DFT results

[r²SCAN+U] NiTa2Te2O10 in P-1: volume = 12.6 A^3/atom
[DFT (r2SCAN)] Gd2US5 in Pnma: average electron effective mass = 1.10 m0